First-principles data

Compound & Symmetry & System & Functional & Remark & Result \\
\hline
monoclinic ZrO2 & - & Au-on-Zr substitution, charge -3, atom: O with 3 Zr at 2.05 to 2.16 Å, 2.4 Å from the defect & HSE06 ΔSCF on r²SCAN geometries & such values missed their lab check & O 1s BE shift referenced to the same crystallographic site in the pristine host -1.28 eV; ΔEB(O 1s) relative to the perfect-crystal O site average -1.03 eV \\
YAl3N4 & Cm & Ag-on-Al substitution, ordered compound, not a random alloy, Wyckoff site 2a, 4 × N at d_avg = 1.96 Å, Δμi = 0 for every element i (relative to the pure element) & HSE & not checked against measurements & E_form (EF at midgap) 5.20 eV; thermodynamically stable charge state at EF = E_VBM + Eg/2 -2 e; defect formation energy of the +4 charge state for EF at the valence band edge 3.93 eV; defect formation energy of the +3 charge state for EF at the valence band edge 4.40 eV; defect formation energy of the 0 charge state for EF at the valence band edge 6.74 eV; defect formation energy of the -1 charge state for EF at the valence band edge 7.59 eV \\
uncoated rutile-phase SnO2(110) & - & ordered monolayer of the phosphonic acid C12H24F3O3P (R-PO(OH)2 → RPO3H* + H*, R = 12,12,12-trifluorododecyl, H* on a surface anion) & r²SCAN+rVV10 on rev-vdW-DF2 geometries & not checked against measurements; sensitive to the slab's thickness; a small difference, which magnifies errors; at one density or more, not every molecule is bonded to the surface; at one density or more, a proton has passed between the heads, so the equation gives their average form & grafting energy per additional molecule between grafting densities of 3.11 and 4.66 nm⁻² (negative = favourable) -2.1 eV \\
Rh(hfac)(CO)2 adsorbed on Rh(111) precovered with 2.5 I per nm² & - & 1.57 nm² cell, hfac: hexafluoroacetylacetonate & optB88-vdW//rev-vdW-DF2 & the same calculation in rev-vdW-DF2 missed its lab check on clean surfaces & adsorption energy, with more negative values meaning stronger binding -3.36 eV; weakening of adsorption relative to the clean surface (positive if weaker) 0.05 eV \\
AlH3(N(CH3)3) adsorbed on Al/Ni-terminated NiAl(110) precovered with 3.0 Me-amd per nm² & - & 1.64 nm² cell, Me-amd: N,N'-dimethylacetamidinate & optB88-vdW//rev-vdW-DF2 & the same calculation in rev-vdW-DF2 missed its lab check on clean surfaces; the clean surface's cell may differ in width; it binds differently on the clean surface & weakening of adsorption relative to the clean surface (positive if weaker) 1.26 eV \\
H-terminated Si(111) (initially one H per surface Si) with 2.6 H atoms per nm² replaced by I & - & recoil ejection of I from the surface, T = 0 K, cell area A = 1.15 nm², E_recoil = 4.287 eV, outward and ⊥ surface, outermost I bound to 1 surface Si, single trajectory & r²SCAN molecular dynamics & - & mag. moment on the I (atomic spheres, 20.59 fs) 0.00 Bohr magnetons; mag. moment on the I (atomic spheres, 44.79 fs) 0.00 Bohr magnetons; mag. moment on the I (atomic spheres, 73.39 fs) 0.00 Bohr magnetons; mag. moment on the I (atomic spheres, 108.59 fs) 0.00 Bohr magnetons; mag. moment on the I (atomic spheres, 159.19 fs) 0.41 Bohr magnetons \\
aqueous [Bi(HSO4)(H2O)7]²⁺ & - & dodecahedral, singlet, ligand bound by 1 sulfuryl O, protonated at sulfuryl O; ligand, in any protonation state: sulfate & B3LYP-D4/C-PCM with no outer waters & - & max. harmonic vib. freq. 3812 cm^-1 \\
AbbA BccB-to-AbbA CaaC sliding path of the Te-In-In-Se-Se-In-In-Te (bottom to top) In2SeTe bilayer of GaSe-type layers & - & stacking sequence read from the bottom up, capital letters denote anions & optB86b-vdW & not checked against measurements; sensitive to the choice of valence shells & binding energy between the layers 18.91 meV/Å^2; sliding barrier ΔE 26.33 meV per unit cell; energy barrier per unit area for interlayer sliding 1.749 meV/Å^2; ideal interlayer shear strength 364 MPa \\
the aqueous cleavage of the Ge-O bond of GeCl(OH)2-OGeH3 (a cluster model of GeO2) by H3PO4 & - & 3 further explicit waters, etchant at 1 mol/L, associative path & ωB97M-V/C-PCM//B3LYP-D4 & this method missed its lab check & product-complex free energy at 25 °C, referenced to the free reactants 25.6 kJ/mol \\
CoSi & P213 & randomly placed interstitial N atoms, 12.0 per 100 lattice sites, begun with parallel moments & GGA-PBEsol & not fully relaxed & rough proportion of the projected density of states (PDOS) at the Fermi energy due to cobalt 91 %; rough proportion of the projected density of states (PDOS) at the Fermi energy due to silicon 5 %; rough proportion of the projected density of states (PDOS) at the Fermi energy due to nitrogen 4 % \\
hydroxylated monoclinic HfO2(-111) surface bearing 2.3 terminal OH, 2.3 bridging OH and 2.3 H2O per nm² & - & reaction O-H* + BCl3 → O-BCl2* + HCl (first ligand exchange), lateral cell size 1.31 nm² & r²SCAN+rVV10 & other bonds change too & change in outward electric dipole moment per cell on forming the activated complex from the unreacted surface -0.69 e Å \\
clean Cu(111) & - & C atom (bonded to H, 2 C and In; one of 3 alike) of intact adsorbed InCp, adsorbed at an areal density of 1.14/nm² & r²SCAN ΔSCF on r²SCAN+rVV10 geometries & its lab check passed, but had no case like this; a charge-transfer final state, so the main line may lie higher & C 1s binding energy (referenced to the Fermi level, calibrated to one measured line) 284.50 eV \\
Be-substituted 3C-SiC (F-43m, 1.56% of the Si sublattice, dopant concentration 7.6×10²⁰ cm⁻³) & - & neutral impurities periodically arranged on sites of 3m symmetry, undoped crystal's r2SCAN cell dimensions, no spin-orbit interaction & LAK on r²SCAN geometries & not checked against measurements; another form is close in energy, and other methods may prefer it & doping-induced energy shift of the lowest VBM sublevel, minority spin -0.261 eV; minority-spin spectral weight carried by the lowest level arising from the splitting of the valence band maximum (VBM) 15 %; ΔE_VBM (doped − undoped, 2nd-lowest sublevel, minority spin) -0.077 eV; spectral weight of the second-lowest VBM-derived level (minority spin) 28 %; shift on doping of the third-lowest level into which the valence band edge splits, minority spin 0.152 eV; share of the valence band edge spectral weight carried by its third-lowest sublevel, minority spin 51 % \\
Ge dangling bond with mixed back-bonding (two Si, one Ge) near SiO2-covered relaxed Si0.5Ge0.5(001) & - & 0.5 Å into the Si0.5Ge0.5 from interface 2, total charge 0, reaction: Ge-H + HCl → Ge-Cl + H2 & RPBE & one path at one site in one model; the start differs between HSE06 and r2SCAN; not checked against measurements & barrier for the forward reaction 0.49 eV; ΔE_rxn -0.57 eV \\
the aqueous cleavage of the Si-O bond of Si(OH)3-OH by water (helped by H2SO4) & - & 3 further explicit waters, etchant at 1 mol/L, its parts already together, associative path & LC-ωPBE-D3(BJ)/SMD//B3LYP-D4 & this method missed its lab check & ΔG of the reactant complex vs. separated reactants (25 °C) 18.9 kJ/mol; G(first intermediate, adduct) − G(separated reactants) at 25 °C 54.5 kJ/mol; Gibbs free energy change from the separated reactants to the second intermediate, an adduct, at 25 °C 59.6 kJ/mol; Gibbs free energy of TS3 (Si-O bond cleavage) relative to the separated reactants at 25 °C 66.4 kJ/mol; product-complex free energy at 25 °C, referenced to the free reactants 16.4 kJ/mol \\
H loss from Si3H8* to give SiH3SiHSiH3* and H* on the Si-terminated (111) facet of CoSi2 already carrying 9.0 Cl adatoms per nm² & - & lateral cell area: 1.12 nm² & RPBE//rev-vdW-DF2 & the surface itself rearranges; the layer rearranges into a higher form than its reference, and a lower one may exist; may include a further rebuilding of the surface; the reactant is unbound in this method, so this means little & barrier height from the adsorbed reactant to the transition state 3.48 eV \\
ligand redistribution SiBr4(g) + Al(C2H5)3(g) → SiBr3CH2CH3(g) + Al(C2H5)2Br(g) & - & - & ωB97X-D3(BJ) & - & Si–Br interatomic distance for the bond that reacts in the first reactant 2.18 Å; Mayer bond order of the first reactant's reacting silicon–bromine bond 1.26; Hirshfeld atomic charge on silicon in reactant 1 0.25 e; d(Al–C) of the reacting bond in the second reactant 1.96 Å; Al–C Mayer bond order in the second reactant (reacting bond) 1.03; Hirshfeld atomic charge q(Al) in the second reactant 0.57 e \\
a-InGaZnO (In:Ga:Zn = 3:2:1) & - & O atom (neighbours Ga at 1.81 Å (which has 4 O), Ga at 1.86 Å (5 O), In at 2.35 Å (6 O); 2.6 Å from the defect) at interstitial H (charge -1; as H on metal; nearest metals In at 1.8 Å, In at 1.9 Å, In at 2.7 Å, In at 3.0 Å and Zn at 3.2 Å) & LAK ΔSCF on r²SCAN geometries & not checked against measurements; a learned potential made the glass; usually not the lowest form at this charge; without the cell's charged background, about 0.2 eV higher per unit of positive charge & O 1s core-level binding energy shift relative to the O average in the defect-free film -0.02 eV \\
amorphous InGaZnO4 with 6.9 OH/nm² & - & band of the O-H stretch of weakly hydrogen-bonded OH bonded to Ga (one mode per cell) at the reacting site after the step O-HfCl3* + H2O → O-HfCl2(OH)* + HCl (earlier: HfCl4 binds at O-H and loses Cl as HCl), A_cell = 1.2 nm² & r²SCAN+rVV10 & not checked against measurements; one small patch, and a learned potential made the glass; other bonds also changed, which the equation doesn't show; the product may have lower forms & out-of-plane IR intensity per cell 22 km/mol \\
amorphous SiO2 of low density & - & one CO2 molecule, at one cell's bottleneck, centred 2.91 Å from the nearest atom of the undisturbed glass, closest contact O to O 2.93 Å & r²SCAN+rVV10 & not checked against measurements; the glass is a bond-switching model; one of the path's saddles is unconfirmed, so the barrier may be too low; the top is approximate, as no saddle converged & Ea for permeation (highest transition state on the easiest route through the glass vs. the free gas) -0.32 eV; diffusion barrier (highest point on the lowest-barrier path through the glass, relative to the lowest-energy site) 0.12 eV; zero-point energy correction to the permeation barrier 0.02 eV \\
the transition state of the gas-phase protolysis Ga(C2H5)2(OH) + H2O → Ga(C2H5)(OH)2 + C2H6 & - & singlet path & ωB97X-D3(BJ) & - & bond-forming H···C distance 1.44 Å; Mayer bond order of the incipient H···C bond 0.40 \\
BaF2(111) & - & reaction Ba(CH3)* + F* + CH4(g) → Ba(CH3)2* + HF(g) at a top Ba atom (originally bonded to 7 F), A = 1.48 nm² per surface cell & rev-vdW-DF2//r²SCAN+rVV10 & not checked against measurements & ΔE_uptake of the ligand 3.13 eV \\
InAs (F-43m) with Y on 3.12% of the In sites (5.6×10²⁰ cm⁻³) & - & periodic array of neutral dopants, at the undoped r2SCAN+rVV10 lattice, no spin-orbit coupling & r²SCAN & not checked against measurements & number of free carriers per dopant atom in the host bands 0.00 \\
alpha-BeO & - & Rh-on-Be substitution & G₀W₀@r²SCAN + r²SCAN relaxation energies & less sure for a partly filled d or f shell; an unsure finite-size correction; the host's gap may be too narrow; not converged with the cell's size; not checked against measurements & charge-state transition level (2-/3-) referenced to the VBM 8.76 eV \\
HfZrO4 & Pc & pair made of a Ta-on-Hf substitution and a Sr-on-Hf substitution, polar orthorhombic phase, Hf and Zr in alternate (001) planes, charge -2, spin 1/2, about C1 symmetry, nucleus: O with 1 Ta at 2.02 Å, 2 Zr at 2.09 to 2.19 Å and 1 Sr at 2.48 Å, 2.02 Å from the atom with the most spin & PBEsol on HSE06 geometries & - & isotropic ¹⁷O hyperfine constant A_iso 2.62 MHz; axial component of the ¹⁷O hyperfine tensor, (A∥ − A_iso)/2 -1.83 MHz; e²qQ/h for ¹⁷O 1.25 MHz; Voronoi atomic spin population ρ 0.021 electrons \\
amorphous In-Ga-Zn oxide (In:Ga:Zn = 2:1:3) & - & O atom (of those within 4 Å) whose 1s level changes most at an O vacancy (charge +2) & r²SCAN with a full core hole & such values missed their lab check; a learned potential made the glass; some sites include a lasting rearrangement of the glass & E_onset(defect) − E_onset(defect-free) for the O K edge of the same atom, averaged over the 3 sites bound to 3 In and 1 Zn -0.25 eV; mean change in the O K-edge absorption threshold of each atom on introducing the defect, over the 5 O atoms bonded to 1 In, 1 Ga and 2 Zn -0.20 eV; E_onset(defect) − E_onset(defect-free) for the O K edge of the same atom, averaged over the 7 sites bound to 1 In and 3 Zn -0.18 eV; shift of the intensity-weighted mean energy of the oxygen K-edge absorption from the same atom's defect-free value, averaged across 30 sites -0.06 eV; defect-induced shift of the O K-edge XAS centroid for the same atom (lowest of 30 sites) -0.59 eV; highest value over 30 sites of the oxygen K-edge X-ray absorption centroid shift, referenced to the same atom without the defect 0.62 eV \\
AlH(CH3)2(ads) → AlH(CH3)(ads) + CH3(ads) on the Al-terminated (100) surface of RuAl at a PF3 precoverage of 1.9 nm⁻² & - & lateral cell area: 1.07 nm² & optB88-vdW//rev-vdW-DF2 & the same calculation in rev-vdW-DF2 missed its lab check on clean surfaces' barriers & ETS − E(separately adsorbed products) 0.36 eV; transition-state energy referenced to the vapour-phase reactant -1.39 eV; ETS(covered) − ETS(clean), both relative to the gas phase -0.07 eV \\
Zn at the coincidence interface of Cu(111) with β-Si3N4(0001) & - & one solute atom per 0.50 nm², matched at 9:1 surface cells, rotated by 0°, Si3N4 strained by -0.3% and -0.3% & r²SCAN & this method missed its lab check; an idealized interface, with no sites tried inside the Si3N4; the fracture surfaces are metastable; the conductor would break within itself first; holds only for this coverage, as the guest rebuilds the face; includes a transfer of charge that parted faces wouldn't have & Rice-Wang change in cleavage work per impurity atom (negative when embrittling), impurity left on the Si3N4 side of the cleaved interface -0.74 eV; change in work of separation per unit area, solute on the Si3N4 fracture surface -0.24 J/m² \\
decomposition of surface-bound N2O to surface-bound NO and N on Mo(110) with 10.7 coadsorbed CO per nm² & - & lateral cell area: 1.12 nm² & optB88-vdW//rev-vdW-DF2 & not checked against measurements; an adsorbed state may be short-lived & energy of reaction with all species adsorbed separately -1.43 eV \\
gas-phase oxidative addition RhCp(CO) + GeH4 → RhH(GeH3)Cp(CO) & - & - & ωB97X-D3(BJ) & - & Hirshfeld atomic charge on rhodium in reactant 1 0.22 e; d(Ge–H) of the reacting bond in the second reactant 1.53 Å; Ge–H Mayer bond order in the second reactant (reacting bond) 0.96; Hirshfeld atomic charge q(Ge) in the second reactant 0.24 e \\
cleavage of the Mo–O bond by aqueous HF2⁻ in the MoO2(OH)-OMoO2OH cluster model of MoO3 & - & 1 M etchant, no further explicit water, pathway beginning with the metal binding the incoming group & PBE0-D3(BJ)/SMD//B3LYP-D4 & this method missed its lab check; includes the metal's uptake of water; the metal may hold too few waters; with so few waters the separated reactants lie too high, so the etchant seems too reactive; forms with a further bridge, which can be much lower, were left out & ΔG of the reactant complex vs. separated reactants (25 °C) -27.7 kJ/mol; ΔG_TS1 relative to the sum of the isolated reactants (Mo–F bond making, T = 25 °C) -9.2 kJ/mol; intermediate free energy referenced to the free reactants (bond not yet broken, entering group other than water bonded to the metal, 25 °C) -24.2 kJ/mol; Gibbs energy of the second transition state relative to the separated reactants (Mo-F forms, Mo-O breaks and H transfer, 25 °C) -7.2 kJ/mol; product-complex free energy at 25 °C, referenced to the free reactants -28.2 kJ/mol \\
GaAs & - & W interstitial defect, charge +2, spin 1, about C3v symmetry, nucleus: Ga with 4 As at 2.44 to 2.48 Å, 4.72 Å from the atom with the most spin, mean of 6 alike & HSE & the isotropic part lacks core polarization & gallium-69 contact hyperfine constant 7.20 MHz; anisotropic part (A∥ − a_iso)/2 of the ⁶⁹Ga hyperfine interaction 0.76 MHz \\